Computed values

Task: estimate the LAK on r²SCAN geometries result for an O atom (bonded to 2 Ga and 1 Zn; 2.93 Å from the defect) at an O vacancy (charge 0; the missing O was bonded to 2 Ga and 1 Zn; nearest metals Zn at 1.5 Å, Ga at 1.6 Å, Ga at 2.5 Å, Zn at 3.0 Å and Ga at 3.3 Å) in amorphous Ga-Zn mixed oxide with a molar Ga-to-Zn ratio of 1:1 (remark: such values missed their lab check; a learned potential made the glass).
Answer: electric quadrupole coupling constant C_Q of the O-17 nucleus 5.69 MHz

Task: estimate the RPBE//rev-vdW-DF2 result for CH<sub>4</sub>* scission to CH<sub>3</sub>* + H* on Al-terminated Al<sub>3</sub>Ti (110) precovered by 8.6 CH<sub>3</sub> nm⁻² (1.4 nm² cell) (remark: the surface itself rearranges; the layer rearranges into a lower form than its reference; an adsorbed state may be short-lived; the layer has a lower arrangement that the search missed; counts from the reactant's rearranged layer; the top may be too high, as its layer is in a higher form than the reactant's; the layer is metastable).
Answer: activation energy from the adsorbed reactant 3.56 eV

Task: estimate the BEEF-vdW on rev-vdW-DF2 geometries result for an ordered monolayer of the thiol C12H26S (R-SH → RS* + ½ H2, R = dodecyl) on clean TiC(100) (remark: not checked against measurements; a small difference, which magnifies errors).
Answer: differential reaction energy per molecule from 3.57 to 4.29 molecules/nm² (negative = favorable) 0.6 eV and differential reaction energy per molecule from 4.29 to 5.36 molecules/nm² (negative = favorable) -1.1 eV

Task: estimate the DFT (r2SCAN) result for Ti interstitial in a-Ti<sub>38</sub>B<sub>25</sub>N<sub>37</sub> (relaxed from the largest voids, mean over sites) (remark: this method missed its lab check; a learned potential made the glass; other atoms move most in some hops; the glass settled further at some sites; single hops understate the barrier to diffusion).
Answer: migration barrier of the lowest-energy single hop, relative to its starting site 2.27 eV and solution energy at the saddle point of the lowest-barrier hop, relative to bulk Ti 0.62 eV

Task: estimate the r²SCAN+rVV10 result for the reaction Si-H + HCl → Si-Cl + H2 of one molecule with one Si-H bond in silicon-rich hydrogenated amorphous silicon nitride (SiN:H) with 13% H (modelled as Si52N56H16) (lowest found in a search over such bonds) (remark: this method missed its lab check on reaction energies; the glass is a bond-switching model).
Answer: reaction energy (relative to the gas-phase molecule and pristine glass, by-product in the gas phase, negative if exothermic) -1.29 eV

Q: What does ωB97X-D3(BJ) give for the reactant complex of the gas-phase protolysis Al(CH3CH(CH3)O)(CH3)2 + CH3SH → Al(CH3S)(CH3)2 + CH3CH(CH3)OH (singlet)?
A: The Al–O separation for the bond that undergoes scission in the reaction is 1.73 angstrom, the Al-O MBO (bond broken on reaction) is 1.02, the H–S separation for the bond that undergoes scission in the reaction is 1.34 angstrom, the H-S MBO (bond broken on reaction) is 0.94, the separation of the aluminum and sulfur atoms between which the reaction forms a bond is 2.52 angstrom and the Mayer bond order (MBO) of the Al–S bond created during the reaction is 0.43.

Q: What does PBE0-D3(BJ) on r²SCAN+rVV10 geometries give for one triplet O2 molecule in amorphous Ga2O3 (at one cell's bottleneck, centred 2 Å from the nearest atom of the undisturbed glass, closest contact O to Ga 2.14 Å) (remark: not checked against measurements; a learned potential made the glass; bonds of the glass change; the search can miss sites where the gas takes an electron or reacts; the gas only turns or shifts at the saddle; a lower path may be missing)?
A: The activation energy for permeation, from the gas phase to the top of the easiest path through the glass is 4.18 eV and the energy barrier for diffusion along the easiest path through the glass (highest point minus lowest-energy site) is 3.29 eV.

Task: estimate the transition-state theory on PBEsol result for an isolated Ru adatom at the A step of stepped Ru(0001), the step having a square microfacet and Ni in every third edge site (remark: the same calculation in r2SCAN+rVV10 missed its lab check on barriers; a lower route may have been missed; functionals disagree on its spin; the added element's arrangement is assumed; the prefactor is assumed, and may be tenfold off).
Answer: frequency per pathway of exchange descent at the step edge at 25 °C 240 s⁻¹, frequency per pathway of exchange descent at the step edge at 100 °C 26000 s⁻¹, frequency per pathway of exchange descent at the step edge at 250 °C 5.7e+06 s⁻¹ and frequency per pathway of exchange descent at the step edge at 400 °C 1.1e+08 s⁻¹

Task: estimate the RPBE//r²SCAN+rVV10 result for bare ZrN(100) following chlorine adsorption, 14.3 × 10¹⁴ cm⁻² Cl added (0.84 nm² cell) (remark: a rebuilt layer, which a real surface needn't reach; its electronic state is in doubt; the slab may be too thin; this coverage is unstable against its neighbours, or a lower structure was missed).
Answer: work function Φ 4.99 eV and change in work function from the unmodified surface 2.86 eV

Task: estimate the DFT (r2SCAN) result for Sb on Si's site next to interstitial F in zinc-blende SiGe [F-43m] (an ordered alloy, charge 0, Cs symmetry, local vibrational mode: the 3rd highest of 5 found about its light atoms, in a phonon gap) (remark: its lab check passed, but had no case like this; the defect has a further local mode, which wasn't calculated).
Answer: harmonic wavenumber 274 cm^-1, vibrational wavenumber in the harmonic approximation using a cell with 64 sites and a single k point 275 cm^-1 and harmonic frequency with one ²⁸Si atom 1.84 Å from the defect's F replaced by ³⁰Si 273 cm^-1

Q: What does DFT (PBEsol) give for perovskite BaZrO<sub>3</sub> with 1 W substituting for Zr and 1 Ba vacancy per 8 formula units (lowest arrangement found, stress-free, space group R3m) (remark: not checked against measurements)?
A: The wavenumber of the lowest-lying optic mode at the Brillouin-zone centre (39-atom cell, no LO–TO splitting) is 60 cm^-1 and the highest Γ-point optical phonon frequency (39-atom cell, without LO-TO splitting) is 827 cm^-1.

Q: What does LAK on r²SCAN geometries give for an O atom (bonded to 4 Zn; 3.22 Å from the defect) at an O vacancy (charge +2; the missing O was bonded to 1 Ga and 2 Zn; nearest metals Zn at 2.3 Å, Zn at 2.4 Å, Zn at 2.9 Å, Ga at 3.0 Å and Ga at 3.1 Å) in amorphous In-Ga-Zn oxide (In:Ga:Zn = 1:3:6) (remark: such values missed their lab check; a learned potential made the glass; includes a lasting rearrangement of the glass)?
A: The electric quadrupole coupling constant C_Q of the O-17 nucleus is 2.45 MHz.

Task: estimate the r²SCAN+rVV10 result for Pd cluster with 2 atoms on a free-standing MoS<sub>2</sub> single layer containing V_S at one in 16 top S sites (lowest form found, unreacted with the surface) (remark: this method missed its lab check; the flat form isn't level).
Answer: binding energy per atom relative to free atoms (positive = bound) 3.63 eV

Task: estimate the hybrid DFT (HSE06) result for the Ga–As complex (Ga<sub>As</sub>–As<sub>Ga</sub>) in cubic gallium monoarsenide (charge +1, spin 1/2, about Cs symmetry, nucleus: As with 4 Ga at 2.45 to 2.46 Å, 3.97 Å from the atom with the most spin, mean of 2 alike) (remark: probably depends on the cell's size; sensitive to the k-mesh; rough, as it's sensitive to the k-mesh).
Answer: arsenic-75 quadrupolar coupling constant C<sub>Q</sub> -11.7 MHz and EFG asymmetry (V<sub>xx</sub> − V<sub>yy</sub>)/V<sub>zz</sub> 0.59

Task: estimate the ωB97M-V/SMD//B3LYP-D4 result for the second transition state in the aqueous cleavage of the Sn-O bond of Sn(CH3)2(OH)-OSn(OH)2CH3 (a cluster model of a tin-oxo resist) by HF with H3O⁺ (3 further explicit waters, etchant at 1 mol/L, its parts already together, a path on which the metal first binds the new group; at this point: Sn-O forms and Sn-O breaks).
Answer: Sn–O(leaving group) Wiberg bond index 0.09, IAO partial charge of the central Sn 1.75 e, IAO atomic charge on the departing O atom -0.88 e and Wiberg bond index of the forming Sn–O bond 0.24

Q: What does harmonic transition-state theory on RPBE//rev-vdW-DF2 give for the dissociation SiH<sub>3</sub>Cl* → SiH<sub>2</sub>Cl* + H* on the mixed Ru/Si-terminated RuSi(110) surface (CsCl structure) precovered with 2.1 tmm per nm² (0.97 nm² cell, tmm: trimethylenemethane)?
A: The 300 °C reverse rate constant per site at unit coverages, log10(k/s⁻¹) is 9.0 and the log10 of the unblocked reaction probability per gas-surface encounter at 300 °C (no blocking by the layer) is 0.0.

Q: What does DFT (r2SCAN) give for the H–Mg complex (H<sub>i</sub>–Mg<sub>Al</sub>) in α-aluminum(III) oxide (net spin 2 μB at charge +2 and 1 μB at charge +1) (remark: it has rearranged away from the named sites; one charge is never the lowest (negative U); one charge would lose its carrier to a band; from an extrapolated curve; such values missed their lab check)?
A: The E<sub>rel</sub> (q = +2, from the q = +1 geometry) is 0.71 eV and the S (q = +2, from the q = +1 geometry) is 10.

Q: What does r²SCAN on HSE06 geometries give for Ge on Al's site next to Zr on Al's site in wurtzite AlN [P63mc] (charge +1, spin 1/2, about Cs symmetry, nucleus: Al with 4 N at 1.87 to 1.92 Å, 2.94 Å from the atom with the most spin, mean of 2 alike) (remark: this charge is never the stable one)?
A: The ²⁷Al C<sub>Q</sub> is -4.39 MHz and the net spin within the atom's Voronoi cell is 0.012 electrons.

Task: estimate the rev-vdW-DF2 result for Cl adatom on Si-terminated NbSi<sub>2</sub>(10-12) at an Cl precoverage of 5.2 nm⁻² (1.53 nm² cell).
Answer: net QTAIM charge on the adsorbate -0.72 e, ΔWF on adsorption 0.19 eV and highest-frequency harmonic mode of the adsorbate 306 cm^-1

Q: What does LAK on r²SCAN geometries give for an O atom (bonded to 2 In, 1 Ga and 1 Zn; 3.59 Å from the defect) at an O vacancy with one H 2.5 Å away (charge -1; as H on metal; the missing O was bonded to 2 In, 1 Ga and 1 Zn; the metals nearest to the vacant site are In at 1.8 Å, In at 1.9 Å, In at 2.7 Å, In at 3.3 Å and Ga at 3.6 Å) in amorphous In-Ga-Zn oxide (In:Ga:Zn = 5:1:3) (remark: such values missed their lab check; a learned potential made the glass; it may ionize in a larger cell; metals trap two of the electrons, and in HSE06 such forms are almost never as stable as charge +1)?
A: The electric quadrupole coupling constant C_Q of the O-17 nucleus is 2.30 MHz.

Task: estimate the r²SCAN+rVV10 result for the reaction Zr(OCH3)* + F* + CH3OH(g) → Zr(OCH3)2* + HF(g) at a top Zr atom (originally bonded to 6 F) on a-ZrF<sub>4</sub> (1.39 nm² cell) (remark: not checked against measurements; one site of one small amorphous model).
Answer: ligand uptake energy (negative = exothermic) 0.22 eV

Q: What does r²SCAN ΔSCF on HSE06 geometries give for a Zn atom (bonded to 5 O at 1.99 to 2.19 Å; 1.2 Å from the defect's centre; 0.9 Å into the amorphous InGa3Zn2O8 from the interface) at a Ga vacancy with added H (charge 0; 1.5 Å into the amorphous InGa3Zn2O8 from the interface) in a stack of a-Al<sub>2</sub>O<sub>3</sub> on a-InGa<sub>3</sub>Zn<sub>2</sub>O<sub>8</sub> (remark: atoms' shifts narrowly missed their lab check; one small model of the interface; includes a wider rearrangement of the stack; atoms move off their sites)?
A: The Zn 2p BE shift vs. the same atom without the defect is -0.25 eV.

Task: estimate the HSE06 on r²SCAN geometries result for an O atom (bonded to 3 Ga; 3.81 Å from the defect) at an O vacancy (charge +2; the missing O was bonded to 2 Ga and 1 Zn; nearest metals Zn at 2.2 Å, Ga at 2.9 Å, Ga at 3.4 Å, Ga at 3.4 Å and Zn at 3.4 Å) in amorphous Ga-Zn oxide (Ga:Zn = 2:1) (remark: such values missed their lab check; a learned potential made the glass; includes a lasting rearrangement of the glass).
Answer: electric quadrupole coupling constant C_Q of the O-17 nucleus 5.08 MHz

Q: What does rev-vdW-DF2 give for a single Zr adatom on TiN(111), with a full layer of O in the places of the next N (remark: the same calculation in r2SCAN+rVV10 missed its lab check on metal adatoms; an idealized termination)?
A: The adatom binding energy relative to the free atom (negative = bound) is -6.755 eV.

Task: estimate the HSE06 on r²SCAN geometries result for Si3Ge (P-4m2) with Be on 6.25% of the Ge sites (7.5×10²⁰ cm⁻³) (ordered alloy, periodic array of neutral dopants, at the undoped r2SCAN lattice, no spin-orbit coupling) (remark: this method missed its lab check).
Answer: optical effective mass along c of the undoped host in the rigid-band approximation at the same hole concentration 0.374 m_0 and optical effective mass perpendicular to the c axis of the undoped host in the rigid-band approximation at the same hole concentration 0.375 m_0

Task: estimate the rev-vdW-DF2 result for the loss of one H atom from adsorbed CCHCH<sub>2</sub>O to the Pt(111) surface, leaving CCHCHO* and H* (remark: this method missed its lab check).
Answer: activation energy from the adsorbed reactant 0.46 eV

Q: What does DFT (r2SCAN) give for a normal Si-Si bond in the near-interface region of SiO<sub>2</sub> on (001)-oriented Si (model 2) (1.9 Å into the Si from interface 1, total charge 0, reaction: Si-Si + NH3 → Si-NH2 + H-Si) (remark: one path at one site in one model; an end point may not be fully relaxed; more than one step, with one saddle converged; not checked against measurements)?
A: The apparent activation energy relative to the separated neutral site and gas-phase NH<sub>3</sub> is 1.96 eV.

Task: estimate the DFT (r2SCAN) result for an O atom (neighbours Ga at 1.82 Å (which has 4 O), Zn at 1.93 Å (4 O), Zn at 1.95 Å (4 O); 3.23 Å from the defect) at an O vacancy holding one H (charge -1; as H on metal; the missing O was bonded to 1 Ga and 2 Zn; nearest metals Zn at 1.4 Å, Ga at 1.6 Å, Zn at 2.3 Å, Zn at 3.2 Å and Zn at 3.3 Å) in amorphous Ga-Zn mixed oxide with a molar Ga-to-Zn ratio of 1:2 (remark: such values missed their lab check; a learned potential made the glass; metals trap two of the electrons, and in HSE06 such forms are almost never as stable as charge +1).
Answer: electric quadrupole coupling constant C_Q of the O-17 nucleus 5.65 MHz and electric-field-gradient (EFG) asymmetry η 0.80

Q: What does DFT (r2SCAN) give for Na substituting for Nb in B-diniobium pentoxide?
A: The Bader charge on Na for defect charge state q = 0 is 0.88 e and the Bader charge on Na for defect charge state q = -4 is 0.87 e.

Task: estimate the PBE0-D3(BJ)/SMD//B3LYP-D4 result for cleavage of the Ti–N bond in TiF<sub>3</sub>-NHTi(OH)<sub>3</sub> by HO<sub>2</sub>⁻ in aqueous solution, the O-O bond of the attacking HO<sub>2</sub>⁻ staying whole, TiF<sub>3</sub>-NHTi(OH)<sub>3</sub> modelling oxidized Ti nitride surfaces (3 further explicit waters, etchant at 1 mol/L, a path on which the metal first binds the new group) (remark: this method missed its lab check; includes the metal's uptake of water; the metal may hold too few waters; forms with a further bridge, which can be much lower, were left out).
Answer: ΔG of the reactant complex vs. separated reactants (25 °C) -117.4 kJ mol⁻¹, G(TS1) − G(separated reactants) for Ti–O formation at 25 °C -95.0 kJ mol⁻¹, ΔG for forming the first intermediate, with the bond unbroken and a new non-water ligand on the metal, from the separate reactants at 25 °C -107.7 kJ mol⁻¹, Gibbs free energy of the second transition state (H transfer) relative to the separated reactants at 25 °C -106.2 kJ mol⁻¹, G(INT2) − G(separated reactants) at 25 °C (bond intact, new non-aqua ligand on the metal) -120.3 kJ mol⁻¹ and G(TS3, 2 H transfers) − ΣG(isolated reactants) at 25 °C -133.6 kJ mol⁻¹

Task: estimate the DFT (PBEsol) result for interstitial Ti (Ti<sub>i</sub>) diffusion in cubic calcium difluoride (path: the lowest for long-range travel, charge +2) (remark: the supercell may bias an open shell's anisotropy; not checked against measurements).
Answer: lowest slope of migration energy vs. tensile biaxial strain in the (001) plane among hop orientations -139 meV/%, biaxial strain sensitivity of the activation energy for migration, (001) plane, tension positive, signed maximum over orientations -55 meV/%, smallest signed change in migration barrier per unit tensile strain over all orientations, uniaxial stress along [110] -100 meV/% and highest change in migration barrier per unit tensile strain over all orientations, uniaxial stress along [110] 57 meV/%

Task: estimate the hybrid DFT (HSE06) result for an O vacancy with added N near the interface of amorphous Al2O3 on ZnO(11-20) (0.5 Å into the amorphous Al2O3 from interface 1) (remark: one site in one model; this method missed its lab check).
Answer: Fermi contact coupling of 14N at the atom carrying the most spin, charge state 0 25.4 MHz